Simulation summary

Formula, Symmetry, Case, Functional, Remark, Result
YSc₂GaN₄, Cmmm, under biaxial strain of -2.4% in the (001) plane, r²SCANh, -, theoretical Eg^dir 1.350 eV
CdGa2O4, P-42m, +1.2% biaxial strain in the (001) plane, DFT-r2SCAN, -, εs 8
Si4C3Ge, P-43m, +1.5% biaxial strain in the (001) plane, DFT-r2SCAN, doubtful, ab-plane electron-phonon resistivity at 300 K 47.13 micro-ohm cm; 300 K lattice-scattering resistivity along c 53.63 micro-ohm cm; electron-phonon coupling parameter 0.149; electronic mean free path at T = 300 K 21.53 nm
full-Heusler MnCo₂Al, -, under biaxial strain of -1.2% in the (111) plane, DFT-PBEsol, without LO-TO splitting, highest phonon wavenumber at q = 0 (without LO–TO splitting) 376 cm^-1